Calculated properties

amorphous indium gallium zinc oxide with an atomic ratio of In:Ga:Zn = 2:3:1, O atom (bonded to 2 In and 2 Ga at 2.01 to 2.39 Å), defect-free, quenched sample 8 by r2SCAN with semicore states (remark: such values missed their lab check; a learned potential made the glass; the sign means little, as η is near 1) -> quadrupole coupling C_Q of ¹⁷O 2.12 MHz
Al2SiO5 on GaN(0001), Ga atom (bonded to 3 N at 1.91 to 1.94 Å and 1 Cl at 2.19 Å; bonded to the added Cl; 1.1 Å into the GaN from the interface at the Ga face (0001) of GaN) at a Ga dangling bond (backed by three N) with added Cl (charge 0; 0.1 Å into the GaN from the interface at the Ga face (0001) of GaN) in a stack by PBEsol ΔSCF on HSE06 geometries (remark: atoms' shifts narrowly missed their lab check; one small model of the interface; includes a wider rearrangement of the stack) -> core-level Ga 2p binding-energy shift (relative to the mean line inside the GaN without the defect) 0.47 eV, initial-state part of the Ga 2p shift (relative to the mean line inside the GaN without the defect) 0.39 eV, final-state (screening) part of the Ga 2p shift (relative to the mean line inside the GaN without the defect) 0.08 eV
melt-quenched amorphous InGaZnO4 (quench rate 3 K/ps), O atom (bonded to 2 In and 2 Zn; 3.81 Å from the defect) at interstitial H (charge +1; as a hydroxyl; nearest metals Ga at 2.3 Å, Ga at 2.6 Å, In at 2.8 Å, Zn at 2.9 Å and In at 3.0 Å) by r2SCAN (remark: such values missed their lab check; a learned potential made the glass; includes a lasting rearrangement of the glass) -> quadrupole coupling C_Q of ¹⁷O -2.36 MHz, field-gradient asymmetry η 0.72
amorphous oxide of Ga and Zn in the atomic ratio 1:2, O atom (bonded to 1 Ga and 3 Zn; 3.71 Å from the defect) at interstitial H (charge -1; as a hydroxyl; nearest metals Ga at 2.4 Å, Zn at 2.4 Å, Zn at 2.5 Å, Zn at 2.6 Å and Zn at 2.7 Å) by HSE06 on r2SCAN geometries (remark: such values missed their lab check; a learned potential made the glass; metals trap two of the electrons, and in HSE06 such forms are almost never as stable as charge +1) -> quadrupole coupling C_Q of ¹⁷O -1.91 MHz
amorphous In-Ga oxide (In:Ga = 1:2), In atom (bonded to 6 O; 3.88 Å from the defect) at an O vacancy (charge 0; the missing O was bonded to 1 In and 2 Ga; nearest metals Ga at 1.6 Å, In at 1.7 Å, Ga at 1.9 Å, Ga at 3.0 Å and Ga at 3.4 Å) by HSE06 on r2SCAN geometries (remark: such values missed their lab check, which had only other elements; a learned potential made the glass) -> quadrupole coupling C_Q of ¹¹⁵In -267 MHz
short-circuited metal-insulator-metal stack (metal: Pt(111), insulator: wurtzite Al0.67Sc0.33N(0001)), 8 cation planes thick, ordered alloy with zigzag chains of the rarer cation, fcc Pt strained to fit the film, single domain, with 1/3 F added for each outermost cation at its top interface, polarized away from the top interface by TASK on r2SCAN+rVV10 geometries (remark: not checked against measurements; an interface reacted) -> shift of the top interface's electron barrier from the stoichiometric interface's 0.23 eV
gaseous S(OH)2, name: dihydroxosulfur by G0W0@ωB97X-D3(BJ)//ωB97X-D3(BJ) (remark: not checked against measurements) -> binding energy of occupied level 8 (counted from the highest, with levels of like energy grouped) 22.8 eV, binding energy of occupied level 9 (counted from the highest, with levels of like energy grouped) 32.2 eV, binding energy of occupied level 10 (counted from the highest, with levels of like energy grouped) 33.4 eV
clean Si(111)-2×2 with adatoms, band of the scissor of AsH2 bonded to Si (one mode per cell) at the reacting site after the step AsH3(g) → AsH2* + H* (at an adatom and the nearest rest atom (bare Si and bare Si)), 1.5 nm² cell by r2SCAN+rVV10 (remark: the product may have lower forms) -> harmonic wavenumber 973 cm-1, harmonic wavenumber with D in place of H 693 cm-1
AlN(10-10) with one OH on each top Al and one H on each top N, recoil ejection of Al(OH) from the surface, kick along the outward normal to the group Al(OH) as a whole, which has 3 Al-N bonds to the surface and whose Al lies 2.16 Å below the highest atom, 0.93 nm² cell at 0 K, one trajectory after a recoil of 15.55 eV by r2SCAN molecular dynamics -> greatest force pulling the Al(OH) back 6.62 eV/Å, rise of the Al(OH) at the greatest force 0.960 Å, angle of its flight from the normal (as the Al(OH) comes clear) 42 degrees, kinetic energy of its lateral motion (as the Al(OH) comes clear) 0.76 eV, kinetic energy of its rotation and vibration (as the Al(OH) comes clear) 0.06 eV, kinetic energy of the slab (as the Al(OH) comes clear) 2.95 eV
hexagonal Ti2AlC (P63/mmc), Pd interstitial defect (Pd_i) by RPBE on r2SCAN geometries (remark: not checked against measurements) -> solution energy (against bulk Pd) -0.17 eV
orthorhombic HfO2 (Pca21), C-Sc pair (C_O–Sc_Hf), charge 0, spin 1/2, on the O site with 3 Hf at a mean 2.10 Å, about C1 symmetry, nucleus: C with 1 O at 1.42 Å, 1 Sc at 2.21 Å and 3 Hf at 2.21 to 2.75 Å, part of the defect and with the most spin by PBEsol on HSE06 geometries (remark: this charge is never the stable one; the electron may be partly the host's own) -> isotropic ¹³C hyperfine coupling a 31.3 MHz, axial ¹³C hyperfine coupling b (A∥ = a + 2b) 50.9 MHz, net spin on the atom (in its Voronoi cell) 0.564 electrons
gas-phase formation of W(OH)4Cl2 and HCl from W(OH)3Cl3 and H2O by protonolysis by PW6B95-D3(BJ)//ωB97X-D3(BJ) (remark: the same calculation in ωB97M-V missed its lab check on activation energies; a lower saddle may exist) -> activation enthalpy at 298 K (from separated reactants, singlet path) 54.4 kJ/mol